crystal	space group	system	method	remark	slope of the migration barrier with tensile biaxial strain in the (110) plane (minimum over orientations) [meV/%]	slope of the migration barrier with tensile biaxial strain in the (110) plane (maximum over orientations) [meV/%]	slope of the migration barrier with tensile strain under uniaxial stress along [100] [meV/%]
Nb	Im-3m, cubic	migration of the Ta<sub>Nb</sub>–Va<sub>Nb</sub> pair, path: the lowest for long-range travel	DFT-PBEsol	this method makes the host too soft in shear; an unconfirmed saddle; this method missed its lab check	-75	78	1